Calculations on orthorhombic NbRuB2 in #62 with r2SCAN yield a cell volume per atom of 10.8 Å3/atom.